{"formula": "Ti-Al-Sn compound Ti5Al2Sn", "sg": "Fmmm", "case": "(100) surface", "xc": "DFT-r2SCAN", "work function φ [eV]": 4.4}
{"formula": "Ru-Rh compound RuRh4", "sg": "I4/m", "case": "(110) surface", "xc": "DFT-r2SCAN", "work function φ [eV]": 4.5}
{"formula": "Sr", "sg": "Fm-3m", "case": "(331) surface", "xc": "DFT-r2SCAN", "work function φ [eV]": 2.6, "experiment": "Sr (Fm-3m): work function = 2.74 eV (approximate, photoelectric threshold)"}
{"formula": "iron aluminum germanide Fe3Al2Ge", "sg": "P63/mmc", "case": "(11-22) surface", "xc": "r²SCAN+rVV10", "work function φ [eV]": 4.3}
{"formula": "scandium germanide Sc5Ge3", "sg": "P63/mcm", "case": "(10-12) surface", "xc": "r²SCAN+rVV10", "work function φ [eV]": 3.8}
{"formula": "vanadium chromium silicide VCr2Si6", "sg": "C222", "case": "(001) surface", "xc": "DFT-r2SCAN", "work function φ [eV]": 4.4}
{"formula": "scandium gallium antimonide Sc5Ga2Sb", "sg": "I4/mcm", "case": "(114) surface", "xc": "r²SCAN+rVV10", "work function φ [eV]": 3.7}
{"formula": "As1 Cu3 Te4", "sg": "I-42m", "case": "(102) surface", "xc": "DFT-r2SCAN", "work function φ [eV]": 5.1}